First-principles data

## TiWSe5 in No. 107
PET-OMat-S (machine-learned potential) results
energy of formation: -0.17 eV/atom

## anatase titania, +2% (001) biaxial strain
PBEsol results
lattice constant a: 3.845 Å
lattice constant c: 9.288 Å
density: 3.863 g/cm³
mean distance to the nearest neighbour: 1.956 Å
shortest distance from O to its first shell of neighbours: 1.956 Å
longest distance from O to its first shell of neighbours: 1.961 Å
observed: unstrained TiO2 (anatase, I41/amd): a = 3.782, c = 9.502 Å, density = 3.9 g/cm³

## InAlGa2N3P in No. 6, -3% (001) biaxial strain, out-of-plane dimension fixed
r2SCAN results
mean distance to the nearest neighbour: 1.978 Å
shortest distance from In to its first shell of neighbours: 2.083 Å
longest distance from In to its first shell of neighbours: 2.357 Å

## ScHO2 in No. 194
PBE0 results
calculated smallest direct gap: 6.698 eV

## Ba2YCu3O8 in No. 123, -0.75% (100) biaxial strain
PET-OMat-S (machine-learned potential) results
energy relative to the unstrained cell: 0.795 meV/atom
mean in-plane stress, positive in tension: -1.315 GPa

## tetradymite-type Bi2SeTe2 in No. 166
rev-vdW-DF2 results
density: 7.627 g/cm³
mean distance to the nearest neighbour: 3.076 Å
lattice constant a: 4.329 Å
lattice constant c: 30.27 Å
mean distance from the Bi site to its 6 nearest neighbours: 3.088 Å
observed: density = 8.08 g/cm³ (kawazulite, calculated from X-ray cell), a = 4.28, c = 29.86 Å (tetradymite type, hexagonal axes)

## Mg2GaVP4 in No. 82, -1% (100) biaxial strain
r2SCAN results
energy relative to the unstrained cell: 1.027 meV/atom
mean in-plane stress, positive in tension: -0.746 GPa

## B2 ZrRu
PBE results
density of states within about 0.2 eV of the Fermi level: 0.319 states/eV per atom
mean Fermi velocity: 6.569 10⁵ m/s
shear modulus (Hill average): 84.64 GPa
Young's modulus (Hill average): 221.0 GPa
elastic constant C11: 342.0 GPa
elastic constant C12: 112.6 GPa

## Ga6AlP3As4 in No. 160
SevenNet-l3i5 (machine-learned potential) results
energy of formation: -0.39 eV/atom

## LaAg2Al3 in No. 191
MACE-MPA-0 (machine-learned potential) results
lowest optical phonon at the zone centre (negative if imaginary): 79.44 cm⁻¹

## ordered GaAs0.25Sb0.75 in No. 38
HSEsol results
remark: doubtful: the step to a band edge, which was taken from another method's bands, may not hold here
calculated band gap: 0.00 eV
observed: GaAs0.25Sb0.75 (alloy, F-43m): band gap = 0.68 eV (polycrystal, 300 K, optical)

## iron thiophosphate (FePS3) in No. 12, +2.4% (001) biaxial strain
rev-vdW-DF2 results
remark: not the ground state
net moment: 0.00 μB/atom

## Ta3Nb4N7 in No. 139, -2% (001) biaxial strain
PBE results
strain normal to the (001) plane: 1.480 %

## InGaAlP3 in Cm
PBE results
hole mass (harmonic mean over directions): 0.239 m_e

## WTa3Se4Te4 in No. 156, +0.5% strain applied along the [0001] axis
rVV10 results
remark: doubtful
density of states within about 0.4 eV of the Fermi level: 0.601 states/eV per atom

## β-quartz germanium oxide
r2SCAN results
remark: doubtful
hole mass (harmonic mean over directions): 3.505 m_e

## Li5AsO in No. 216
PBE results
volume: 15.6 Å³/atom

## FeCoB2 in I-4m2
PBEsol results
density of states within about 0.2 eV of the Fermi level: 0.557 states/eV per atom
spin polarisation near the Fermi level: -43.26 %
largest spin moment on one atom: 1.419 μB

## MgZn2S3 in No. 8, Cm ordering
MACE-MPA-0 (machine-learned potential) results
energy relative to the Imm2 order: 3.981 meV/atom

## Cu3Au3Sn2 in No. 187
MACE-MPA-0 (machine-learned potential) results
energy of formation: 0.00 eV/atom

## MgZn2S2Se in P3m1
HSEsol results
calculated smallest direct gap: 2.670 eV

## DyCo4B4 in P42/nmc
PBE results
volume: 9.7 Å³/atom

## HfTiS6, sheet, -2% biaxial strain in its plane
r2SCAN results
remark: doubtful
electron affinity: 5.22 eV

## GaAl2 in No. 139
PBE results
mean Fermi velocity: 13.15 10⁵ m/s